Simulation summary

[DFT (r2SCAN)] CaRuGa₅ (P4/mmm, No. 123): N(EF) = 0.42 per eV per atom
[DFT (r2SCAN)] LaPd₆Ge₄ (P-6m2, No. 187): atomic volume = 16.8 Å³/atom